First-principles data

substitutional B on Si site 7 (4 Ti, 2 Ge and 2 Si neighbors) in the amorphous Ti<sub>0.33</sub>(Si,Ge)0.67 contact layer on Si<sub>0.5</sub>Ge<sub>0.5</sub> (sample 4) by r²SCAN (VASP, relaxed) => energy change on segregation from the bulk -0.43 eV, change in electron barrier height (ΔΦ<sub>B</sub>,n) 0.01 eV, added volume ΔV from the dopant -5.33 Å^3
Se_Si at the a-Ti<sub>0.50</sub>(Si,Ge)0.50/Si<sub>0.5</sub>Ge<sub>0.5</sub> interface (wide sample 6, layer 1, site 1, nearest neighbors: 1 Ge, 3 Si) by HSE06 + SOC => energy change on segregation from the bulk -1.79 eV, change in electron barrier height (ΔΦ<sub>B</sub>,n) -0.300 eV
-1%-strained Cu(1 ML)/Rh(111) surface with adsorbed oxygen by the mean of r²SCAN and BEEF-vdW => O chemisorption energy at 1/4 ML -1.92 eV, energy cost of switching the first and second atomic layers with O on the surface -0.002 eV/atom
O adlayer on a monolayer Al film atop Os on the Ir(111) substrate by BEEF-vdW (VASP, free layers: 2, k points: 12, layers: 4, spin orbit: False) => O chemisorption energy at 1/4 ML -4.66 eV, ν<sub>⊥</sub>(O) at 1/4 ML 466 cm-1
Si-decorated Σ3(112) GB in Ir (interstitial position 1) by LDA (SIESTA, on a learned potential's structure, single-ζ) => area-specific resistance (ASR) 0.585 fΩ m²
single Ga hop via Si⁰-Si²⁺-O (Si(001)/SiO<sub>2</sub> interface, model A, entry #47, r(Si-Si) = 2.36 Å, θ(Si-O-Si) = 147°) by HSE06 (VASP, on relaxed structures, arrangements: 3) => energy difference for the hop (final minus initial) 1.40 eV
O-covered Ru(0001) prepared by dosing 30 L of O<sub>2</sub> at 400 K by BEEF-vdW (VASP) => differential O adsorption energy at the final coverage -1.76 eV, integral adsorption energy per O atom -2.21 eV
P for Si in plane 3 (site 2, with 4 Si as neighbours) at a contact of amorphous Zr0.50Si0.50 on Si, sample 2 by HSE06 + SOC => energy change on segregation from the bulk -0.75 eV, change in electron barrier height (ΔΦ<sub>B</sub>,n) 0.049 eV
Ge migration along O–Si⁴⁺–O at the Si(001)/SiO<sub>2</sub> interface (model A, site 17, Si–O–Si angles 142° and 165°) by r²SCAN (VASP, on a learned potential's structure, spin orbit: False) => migration barrier height ΔE<sub>m</sub> 0.78 eV
Cu Σ11(113) GB + S_i (site 2) + O_Cu (tight site) in a ×2 cell by r2SCAN => mean segregation energy ΔE<sub>seg</sub> per point defect -0.32 eV, grain boundary energy (GBE) -0.13 J m-2, GB excess volume 1.31 Å, area-specific resistance (ASR) 1.586 fΩ m²
As at film void site 2 (neighbors Ni ×1, Si ×6) in a-Ni<sub>0.50</sub>Si<sub>0.50</sub>/Si contact stack sample #3 by HSE06 + SOC => energy change on segregation from the bulk 0.39 eV, change in electron barrier height (ΔΦ<sub>B</sub>,n) -0.311 eV
As at film void site 3 (neighbors Ti ×2, Si ×6) in a-Ti<sub>0.50</sub>Si<sub>0.50</sub>/Si contact stack sample #6 by r²SCAN (VASP, relaxed) => energy change on segregation from the bulk 0.44 eV, change in electron barrier height (ΔΦ<sub>B</sub>,n) 0.017 eV, added volume ΔV from the dopant 16.6 Å^3
Σ3(112) GB in Mo with interstitial C at site 2 in a 3× supercell by r2SCAN => mean segregation energy ΔE<sub>seg</sub> per point defect -1.58 eV, grain boundary energy (GBE) -0.0100 J m-2, GB excess volume 0.233 Å
oxygen on Ni(111), after 200 L of O2 at 250 K by kinetic Monte Carlo on r²SCAN (VASP) => O* coverage 0.43 ML
Ga-for-Ge substitution at site 4 in plane 3 of the a-Ti<sub>0.33</sub>(Si,Ge)0.67-on-Si<sub>0.5</sub>Ge<sub>0.5</sub> contact (coordination 1 Ti + 1 Ge + 3 Si, sample 4) by r2SCAN => added volume ΔV from the dopant -0.0490 Å^3, residual energy following removal of the dopant impurity 0.00049 eV, magnitude of the residual volume change after removing the dopant 0.13 Å^3
Sn for Si in plane 4 (site 1, with 4 Si as neighbours) at a contact of amorphous Mo0.33Si0.67 on Si, sample 2 by r²SCAN (VASP, relaxed, k points: 4, spin orbit: False) => energy change on segregation from the bulk 0.07 eV, change in electron barrier height (ΔΦ<sub>B</sub>,n) -0.046 eV, added volume ΔV from the dopant 8.13 Å^3